DFT results

LDA run on CaTa2O6 [C2/m] (remark: doubtful: it includes the strain energy of another functional's geometry) finished: E_form = -3.31 eV per atom
PBEsol run on SnAg₈Ge₃ [P1, no. 1] finished: E_form = 0.08 eV per atom
PBEsol run on Al₃In₄N₂Sb₅ [R3m, no. 160] finished: E_form = 0.15 eV per atom
r²SCAN run on Hf2GaAl [Fm-3m] finished: E_form = -0.24 eV per atom
rev-vdW-DF2 run on Mg₃BaTe₄ [P4/mmm, no. 123] finished: E_form = -0.86 eV per atom
LDA run on VTi₃C₂As₂ [P3m1, no. 156] (remark: doubtful: it includes the strain energy of another functional's geometry) finished: E_form = -0.91 eV per atom
PBEsol run on PdRuTi₄ [P4/mmm, no. 123] finished: E_form = -0.50 eV per atom
r²SCAN run on In₃AsSb₂ [P3m1, no. 156] finished: E_form = -0.27 eV per atom
MS0 run on TiPbLa₂O₆ [R3̄, no. 148] finished: E_form = -3.01 eV per atom
r2SCAN+rVV10 run on Ni₂RhTi [I4/mmm, no. 139] finished: E_form = -0.48 eV per atom
revTPSS run on GaAlCu₂O₄ [P3̄m1, no. 164], 1:1 superlattice (remark: doubtful: it includes the strain energy of another functional's geometry) finished: E_form = -1.67 eV per atom
PET-OMat-S (machine-learned potential) run on Al5N4P [Imm2] finished: E_form = -1.13 eV per atom